Computed values

Crystal, Space group, System, Method, Remark, Result
cubic indium oxide, -, "Pd substitutional on In, on the In site with 6 O neighbours at a mean 2.18 Å, net spin 0 μB at charge +1 and 1 μB at charge 0", HSE, "the host also self-traps holes; such barriers missed their lab check, and real ones can be far lower", classical capture barrier from the configuration-coordinate curves (hole capture at charge 0) 0.27 eV
zircon (ZrSiO4), -, "Al substitutional on Si, charge +1, spin 1, about C2 symmetry, nucleus: Si with 4 O at 1.62 to 1.63 Å, 3.28 Å from the atom with the most spin, mean of 2 alike", HSE, "a lower, rearranged state exists", net spin on the atom (in its Voronoi cell) -0.002 electrons; net p spin on the atom (in its PAW sphere) -0.001 electrons
wurtzite gallium nitride, "P63mc, no. 186", "Fe substitutional on Ga adjacent to a Zn substitutional on Ga, charge -1, spin 5/2, about Cs symmetry, nucleus: Fe with 4 N at 1.92 to 1.98 Å, part of the defect and with the most spin", HSE, "transition-metal guests' couplings missed their lab check; the orbital term is left out, and may be large", isotropic ⁵⁷Fe hyperfine coupling a -15.2 MHz; axial ⁵⁷Fe hyperfine coupling b (A∥ = a + 2b) -0.12 MHz
amorphous In-Ga-Zn oxide (In:Ga:Zn = 3:2:1), -, "13 O atoms (those within 4 Å of the defect) at an O vacancy holding one H (charge +1; as H on metal; the missing O was bonded to 2 In and 1 Ga; nearest metals In at 1.9 Å, In at 2.1 Å, Ga at 2.7 Å, Ga at 3.1 Å and Ga at 3.4 Å)", r²SCAN, "not checked against measurements; a learned potential made the glass; without the cell's charged background, about 0.2 eV higher per unit of positive charge", mean initial-state O 1s binding-energy shift (relative to the same atoms without the defect) -0.01 eV
"EtSH adsorbed on bare tetragonal SrTiO3(001), TiO2-ended", -, "coverage 0.83 per nm², intact", r²SCAN+rVV10, the real surface's reconstruction is left out, shortest bond from adsorbate S to surface Ti 2.66 Å; largest change in S-C bond length on adsorption 0.012 Å
one Nb atom on free-standing monolayer 1H-MoS2 with Re in place of one Mo, -, at the transition state for passing through, r²SCAN+rVV10, -, distance from the sheet's mid-plane 0.37 Å; Bader charge of Nb 1.55 e; Hirshfeld moment of Nb 0.00 μB; net spin moment 0.0 μB; shortest Nb-S distance 2.32 Å; shortest Nb-Mo distance 2.55 Å
step Al(Me-amd)I2_ads → Al(Me-amd)I_ads + I_ads over Al/Ir-terminated IrAl(110), -, "Me-amd: N,N'-dimethylacetamidinate", harmonic transition-state theory on r²SCAN+rVV10//rev-vdW-DF2, "the same calculation in rev-vdW-DF2 missed its lab check on barriers; the barrier may be too low, as DFT didn't follow the whole path", "log10 of the backward rate constant in s⁻¹ (300 °C, per site at unit coverages) 2.9; log10 of the reaction probability per collision from the gas (300 °C) 0.0"
m-zirconia, -, "Si substitutional on Zr adjacent to a Ti substitutional on Zr, charge -1, spin 1/2, about C1 symmetry, nucleus: O with 1 Ti at 2.06 Å and 3 Zr at 2.18 to 2.31 Å, 2.06 Å from the atom with the most spin", HSE, -, principal ¹⁷O hyperfine value (smallest in size) -0.10 MHz; principal ¹⁷O hyperfine value (middle in size) 4.11 MHz; principal ¹⁷O hyperfine value (largest in size) 4.52 MHz; core-polarization part of the isotropic ¹⁷O hyperfine coupling -0.50 MHz
"hydroxylated α-cristobalite SiO2(101) (single silanols, 4.9 OH/nm²)", -, "band of the O-H stretch of weakly hydrogen-bonded OH bonded to Hf and Si (one mode per cell) at the reacting site after the step Ga-O-H* + HfCl4 → Ga-O-HfCl3* + HCl (earlier: GaMe3 binds at O-H and loses Me as CH4, then H2O replaces the grafted group's Me with OH, releasing CH4 (twice)), 1.6 nm² cell", r²SCAN+rVV10, not checked against measurements; the product may have lower forms, "infrared intensity (per cell, field normal to the surface) 16 km/mol"
pre-reactive complex for the protonolysis reaction Nb(CH3O)3F2 + CH3OH → Nb(CH3O)4F + HF in the gas phase, -, singlet, ωB97M-V//ωB97X-D3(BJ), not checked against measurements, enthalpy at 298 K relative to the separated reactants -67.1 kJ/mol
amorphous In-Ga-Zn oxide (In:Ga:Zn = 5:1:3), -, "O atom (bonded to 2 In and 1 Zn; 3.22 Å from the defect) at an O vacancy (charge 0; the missing O was bonded to 2 In and 2 Zn; nearest metals Zn at 1.5 Å, In at 1.9 Å, In at 2.0 Å, Zn at 2.9 Å and Zn at 3.5 Å)", LAK on r²SCAN geometries, such values missed their lab check; a learned potential made the glass; the structure isn't a minimum in HSE06, quadrupole coupling C_Q of ¹⁷O 4.78 MHz
amorphous In-Zn oxide (In:Zn = 1:5), -, "O atom (neighbours Zn at 1.96 Å (which has 4 O), In at 2.13 Å (5 O), In at 2.20 Å (6 O), Zn at 2.23 Å (5 O)), defect-free, quenched sample 5, 1 eV broadening, energy scale calibrated to ZnO's measured peak", r²SCAN with half a core hole, such values missed their lab check; a learned potential made the glass, onset of the O K-edge absorption (where the cross-section reaches 0.25 Mb) 531.09 eV; centroid of the O K-edge absorption (over 528 to 548 eV) 538.38 eV; peak energy of the O K-edge absorption (1st of 5 peaks) 532.8 eV; peak energy of the O K-edge absorption (2nd of 5 peaks) 535.5 eV; peak energy of the O K-edge absorption (3rd of 5 peaks) 538.4 eV; peak energy of the O K-edge absorption (4th of 5 peaks) 540.3 eV
an O vacancy with added N near the interface of orthorhombic Hf0.5Zr0.5O2(100) on amorphous Al2O3, -, 0.7 Å into the amorphous Al2O3 from interface 1, HSE, one site in one model, "net spin moment (charge state 0) 1 μB; length of the N atom's shortest bond, to Al (charge state 0) 1.877 Å; intrinsic atomic orbital (IAO) charge of the N atom (charge state 0) -0.75 e; largest Hirshfeld spin of one atom, on N (charge state 0) 0.70 μB"
clean W(100) surface, -, "one impact of a neutral 25 eV He atom, incident along the normal, on a line that passes 0.93 Å from W at the top and 1.44 Å from W 1.5 Å below the top, slab at 0 K, depths below the host's highest atom, negative above it", r²SCAN molecular dynamics, "one trajectory, not a mean", distance from the projectile to its nearest atom (at 415.6 fs) 1.67 Å
non-polar orthorhombic (Pbcn) ZrO2 with Se on 6.25% of the anion sites, -, "stress-free, Zr32O60Se4 cell", HSE06 on r²SCAN+rVV10 geometries, not checked against measurements, highest filled level relative to the polar Pca21 phase's (aligned at the anions) -0.25 eV; lowest empty level relative to the polar Pca21 phase's (aligned at the anions) 0.24 eV
reaction Ni(dmap)2* → Ni(dmap)* + dmap* on Al/Ni-terminated NiAl(110) precovered with 7.3 CH3 per nm², -, "1.64 nm² cell, dmap: 1-dimethylamino-2-propoxide", harmonic transition-state theory on optB88-vdW//rev-vdW-DF2, "the same calculation in rev-vdW-DF2 missed its lab check on clean surfaces' barriers; only an estimate, as no saddle converged; may be too fast, as any rise to the separated fragments isn't counted; DFT didn't follow the whole path", "log10 of the forward rate constant in s⁻¹ (200 °C) -9.0; log10 of the forward rate constant in s⁻¹ (300 °C) -5.2; log10 of the forward rate constant in s⁻¹ (400 °C) -2.6; log10 of the reaction probability per collision from the gas (300 °C, if the layer doesn't block it) -14.3"